Calculated properties

When monoclinic Ti3WSi4 in Pm (+0.5% uniaxial strain along [100]) is calculated with PBEsol, the longest Si bond length in the first coordination shell is 2.726 angstrom and the mean ε_trans is -0.132 %.
When monoclinic Ni3PdSi4 in Pm (+2% biaxial strain in the (001) plane) is calculated with LDA, the longest Si bond length in the first coordination shell is 2.813 angstrom and the out-of-plane strain normal to (001) is -2.126 %.
When monoclinic ordered Si0.5Ge0.5 in Cm (-3% biaxial strain in the (010) plane) is calculated with PBEsol, the longest Si bond length in the first coordination shell is 2.394 angstrom and the out-of-plane strain normal to (010) is 1.844 %.
We ran r²SCAN on orthorhombic AlY2Si2 in Immm (+1.5% biaxial strain in the (001) plane) and found that its longest Si bond length in the first coordination shell is 2.667 angstrom and its out-of-plane strain normal to (001) is -0.832 %.
When C54-TiSi2 (-2.4% uniaxial strain along [100]) is calculated with LDA, the longest Si bond length in the first coordination shell is 2.742 angstrom and the mean ε_trans is 0.368 %.
We ran PBEsol on monoclinic ordered Ge1.5Si1.5N4 in C2 (-3% biaxial strain in the (001) plane) and found that its longest Si bond length in the first coordination shell is 1.742 angstrom and its out-of-plane strain normal to (001) is 1.785 %.
We ran PBEsol on orthorhombic ordered Sn0.5Si0.5O2 in Cmmm and found that its longest Si bond length in the first coordination shell is 1.866 angstrom.
When orthorhombic NiPdSi2 in Pmn21 (+1% biaxial strain in the (100) plane) is calculated with PBE, the longest Si bond length in the first coordination shell is 2.715 angstrom and the out-of-plane strain normal to (100) is -1.428 %.
We ran PBE on monoclinic WNbSi4 in C2/m (+2.25% biaxial strain in the (100) plane) and found that its longest Si bond length in the first coordination shell is 2.763 angstrom and its out-of-plane strain normal to (100) is -0.833 %.
When monoclinic MgSiO3 in C2/m (-1% biaxial strain in the (001) plane) is calculated with PBEsol, the longest Si bond length in the first coordination shell is 1.620 angstrom and the out-of-plane strain normal to (001) is 0.781 %.
We ran PBEsol on orthorhombic Sn3GeSi2N8 in Imm2 (-2.4% biaxial strain in the (010) plane) and found that its longest Si bond length in the first coordination shell is 2.015 angstrom and its out-of-plane strain normal to (010) is 1.386 %.
When moganite (SiO2) in C2/c (+1% uniaxial strain along [001]) is calculated with r²SCAN, the longest Si bond length in the first coordination shell is 1.622 angstrom and the mean ε_trans is -0.071 %.
When ZrTi3Si8 in Amm2 (-0.75% uniaxial strain along [100]) is calculated with r²SCAN, the longest Si bond length in the first coordination shell is 3.157 angstrom and the mean ε_trans is 0.195 %.
When orthorhombic CoRuMo2Si2 in Pmmm is calculated with PBE, the longest Si bond length in the first coordination shell is 3.031 angstrom.
When orthorhombic ordered Hf0.5Zr0.5Si2 in Pmma (-0.5% biaxial strain in the (010) plane) is calculated with PBE, the longest Si bond length in the first coordination shell is 2.984 angstrom and the out-of-plane strain normal to (010) is 0.362 %.
We ran PBEsol on orthorhombic ordered Ge0.5Si0.5O2 in Cmmm (-2% uniaxial strain along [100]) and found that its longest Si bond length in the first coordination shell is 1.809 angstrom and its mean ε_trans is 0.283 %.